{"formula": "D0a NbNi3", "xc": "r²SCAN", "ρ_calc [g/cm³]": 9.25, "E_compound − E_competing phases [meV per atom]": -77, "DOS at the Fermi level [per eV per atom]": 0.63}